Calculated properties

Within rSCAN, SrCaAu2Ga2 (P-3m1) (-3% uniaxial strain along [0001]) (remark: doubtful: the k-mesh, or the interpolation on it, may be too coarse) is found to have a density of states within about 0.2 eV of the Fermi energy of 0.520 states/eV per atom. Within PBEsol0, Nb2Ru3Sn2 (R3m) is found to have a calculated Eg of 1.49 eV. Within r²SCAN+rVV10, hcp Ar (P63/mmc) (at 1 GPa) is found to have a volume of 30.1 Å3/atom. Within PBEsol+SOC, WFe2Ni5 (I4/mmm) is found to have a density of states within about 0.2 eV of the Fermi energy of 0.927 states/eV per atom, a largest local magnetic moment (spin contribution) of 2.140 μB and a largest magnitude of the atomic orbital moment μL of 0.074 μB. IrAlF6 (R-3) was studied in SevenNet-0 (machine-learned potential), where its Hill shear modulus equals 29.93 GPa, its isotropic Young's modulus in the Voigt–Reuss–Hill (VRH) scheme equals 67.60 GPa, its second-order elastic constant C11 equals 63.40 GPa, its second-order elastic constant C12 equals -9.70 GPa, its second-order elastic constant C13 equals 29.10 GPa and its second-order elastic constant C33 equals 82.76 GPa. In2MnZnF6 (Fm-3m) (under uniaxial strain of -1% in the [110] direction) was studied in hybrid DFT (HSE06), where its largest local magnetic moment (spin contribution) equals 4.445 μB. HfWSeTe3 (Pm) was studied in DFT (r2SCAN), where its calculated Eg equals 0.00 eV. Ru2O2BrCl3 (C2) was studied in PBEsol+DMFT, where its largest long-lived d-shell local moment in the paramagnetic state equals 0.152 μB and its maximum instantaneous local moment of a d shell equals 1.526 μB. W2Ir3Co3 (P-6m2) (+1.5% (11-20) biaxial strain) was studied in PBEsol+DMFT, where its largest long-lived d-shell local moment in the paramagnetic state equals 0.353 μB, its maximum instantaneous local moment of a d shell equals 1.507 μB and its quasiparticle mass enhancement equals 1.482. LiHfPtGa (F-43m) was studied in DFT (LDA), where its me* equals 1.97 m0. Within SevenNet-0 (machine-learned potential), Ba2SrHf3O9 (P4/mmm) is found to have an incompressibility of 164 GPa. YPt5 (Cm) (on the lattice of PuPt5) was studied in PBEsol+SOC, where its density of states within about 0.4 eV of the Fermi energy equals 0.853 states/eV per atom.